## amorphous form of InGaZnO4, In atom (bonded to 6 O; to 5 O without the defect; 2.58 Å from the defect) at interstitial H (charge +1; as a hydroxyl; nearest metals Zn at 2.5 Å, Zn at 2.5 Å, In at 2.6 Å, Zn at 2.7 Å and Ga at 3.1 Å)
LAK on r2SCAN geometries results
remark: such values missed their lab check, which had only other elements; a learned potential made the glass; includes a lasting rearrangement of the glass
indium-115 quadrupolar coupling C_Q: -131 MHz